{"formula": "CsH2AsO4", "sg": "P21/m", "case": "-0.5% uniaxial strain along [100]", "xc": "DFT-PBE", "longest distance from Cs to its first shell of neighbours [Å]": 3.765, "mean transverse strain [%]": 0.102}
{"formula": "CsCu2Cl3", "sg": "Cmcm, No. 63", "case": "+1.5% biaxial strain in the (001) plane", "xc": "DFT-r2SCAN", "longest distance from Cs to its first shell of neighbours [Å]": 3.620, "strain normal to the (001) plane [%]": -1.206}